First-principles data

formula & symmetry & method & DOS(EF) [per eV per atom] \\
\hline
RhGa5 & I4/mcm & r²SCAN & 0.37 \\
Co₃Be₂Si & P3̄m1, no. 164 & r²SCAN & 0.24 \\
La₈NiCu₂ & C2/m, no. 12 & r²SCAN & 0.87 \\
PuReB₄ & Pbam, no. 55 & r²SCAN & 0.26 \\
Ca₂LaNi₂ & C2/c, no. 15 & r²SCAN & 0.70 \\
ScMn₂Si₂ & I4/mmm, no. 139 & r²SCAN & 0.39 \\
CaMnSb₂ & P4/nmm, no. 129 & r2SCAN+rVV10 & 0.15 \\
Mg₂Co₃Ga₄ & Fmmm, no. 69 & r²SCAN & 0.34 \\
YNiRhGa2 & P4/nmm & r²SCAN & 0.49 \\
HgPo & Fm-3m & r2SCAN+rVV10 & 0.60 \\
La₂RuRh₃Ge₄ & P4̄m2, no. 115 & r²SCAN & 0.38 \\
Ta₁₄WFe & Cmmm, no. 65 & r²SCAN & 1.01 \\
BaCuGaGe2 & I-4m2 & r²SCAN & 0.18 \\
ScPd8Cu2 & C2/m & r²SCAN & 0.61 \\
Y₂Sc₄Ni₃C₃ & C2/c, no. 15 & r²SCAN & 0.17 \\
HfPt₈Cu₂ & C2/m, no. 12 & r²SCAN & 0.73 \\
Sc₂Zr₃Si₄ & P2₁/c, no. 14 & r²SCAN & 0.60 \\
Y₃HfAs₄ & Cmmm, no. 65 & r²SCAN & 0.21 \\
SrCa₂Pd₉ & R3̄m, no. 166 & r²SCAN & 0.75 \\
LaRuGe & P4/nmm, no. 129 & r²SCAN & 0.81 \\
La₃Mg₇Zn₄ & C2/m, no. 12 & r²SCAN & 0.69 \\
Ca₂Zn₂Ga₃ & C2/m, no. 12 & r²SCAN & 0.41 \\
Cr2CoIr & P4/mmm & r²SCAN & 0.98 \\
Sc₅Ni & C2/m, no. 12 & r²SCAN & 0.84 \\